{"compound": "Lu4Sc2IrO12", "space_group": "P1", "method": "DFT (PBEsol)", "remark": "doubtful: the gap is so narrow that the bands may be inverted", "effective mass of electrons [m0]": 1.42}
{"compound": "Bi3Sb5O14", "space_group": "P1", "method": "DFT (r2SCAN)", "effective mass of electrons [m0]": 1.21}
{"compound": "Ag2Al2STe3", "space_group": "C2", "method": "hybrid DFT (HSE06)", "effective mass of electrons [m0]": 0.17}
{"compound": "Nb₂AgCuCs₄S₈", "space_group": "No. 22", "method": "DFT (r2SCAN)", "effective mass of electrons [m0]": 3.39}
{"compound": "InGeTe₃", "space_group": "No. 162", "method": "vdW-DF3-opt1", "remark": "doubtful: the gap is so narrow that the bands may be inverted", "effective mass of electrons [m0]": 0.34}
{"compound": "Si₂OSe₃", "space_group": "No. 12", "method": "rVV10", "effective mass of electrons [m0]": 0.87}
{"compound": "Nb₂SrO₆", "space_group": "No. 12", "method": "DFT (r2SCAN)", "effective mass of electrons [m0]": 1.14}
{"compound": "SrCaSe2S2", "space_group": "Pnc2", "method": "GLLB-SC", "effective mass of electrons [m0]": 0.50}